First-principles data

DFT-PBEsol gives a single Zn atom adsorbed at the B step edge (triangular microfacet) of Ru(0001) a distance to the nearest Ru atom (at the step's foot) of 2.54 Å, a Bader charge (at the step's foot) of 0.19 e and a magnitude of its Hirshfeld spin moment (at the step's foot) of 0.00 μB.

r2SCAN+rVV10 gives a single W adatom on one layer of pseudomorphic Ru on Mo(110) (remark: the added element's arrangement is assumed) a distance to the nearest Ru atom (at the easiest hop's saddle) of 2.36 Å, a height above the clean surface's outermost atom (at the easiest hop's saddle) of 1.09 Å, a Bader charge (at the easiest hop's saddle) of 0.46 e and a magnitude of its Hirshfeld spin moment (at the easiest hop's saddle) of 0.00 μB.